formula; symmetry; theory; result
Ca6Ag5Sn; Immm; r2SCAN; ρλ along the worst axis 19.8 ×10⁻¹⁶ Ω m²
SrAgTe2; I4/mmm; r2SCAN+rVV10; "PDOS(EF) of silver 4d orbitals per eV per atom of Ag 0.001; PDOS(EF) of strontium 4d orbitals per eV per atom of Sr 0.045; PDOS(EF) of tellurium 5s orbitals per eV per atom of Te 0.011; PDOS(EF) of tellurium 5p orbitals per eV per atom of Te 0.18"
Cs2Pm2PaSe6; C2/m; r2SCAN+rVV10; effective hole mass parallel to a 44 m_e
La2Rh4Sn3Sb; P-4m2; r2SCAN; "plasma energy 3.62 eV; Fermi-surface rms average of vF 4.52 ×10⁵ m/s; interconnect figure of merit ρλ 17.7 ×10⁻¹⁶ Ω m²; minimum unscreened plasma frequency 2.41 eV; highest plasma frequency ωp in any direction 4.10 eV; ρ × λ (best axis) 13.6 ×10⁻¹⁶ Ω m²"